DFT results

crystal  symmetry  method  density of states within about 0.2 eV of the Fermi level [states/eV per atom]
ScPd2Ga  P63/mmc  r2SCAN+SOC  0.606